Calculated properties

Q: What does BLYP give for tetragonal MoPt₄ (I4/m, no. 87) (-0.5% equibiaxial strain in (001))?
A: The density of states within about 0.2 eV of the Fermi level is 0.906 states/eV per atom.

Task: estimate the DFT-PBEsol result for Ba2CuPtGe6 (Amm2).
Answer: density of states within about 0.2 eV of the Fermi level 0.319 states/eV per atom, shear modulus (Hill average) 45.00 GPa, Young's modulus (Hill average) 113.0 GPa, Poisson's ratio (Hill average) 0.255, longitudinal speed of sound in a polycrystal 4.208 km/s and transverse speed of sound in a polycrystal 2.412 km/s

Task: estimate the rVV10 result for Mo2ReSSe5 (Cm).
Answer: density of states within about 0.2 eV of the Fermi level 0.536 states/eV per atom, shear modulus (Hill average) 26.31 GPa, Young's modulus (Hill average) 66.83 GPa and Poisson's ratio (Hill average) 0.270

Task: estimate the DFT-PBEsol result for rhombohedral ordered InP₀.₂As₀.₂Sb₀.₆ (R3m, no. 160).
Answer: density of states within about 0.2 eV of the Fermi level 0.051 states/eV per atom, shear modulus (Hill average) 22.11 GPa, Young's modulus (Hill average) 57.50 GPa, elastic constant C11 80.55 GPa, elastic constant C12 33.76 GPa and elastic constant C13 28.35 GPa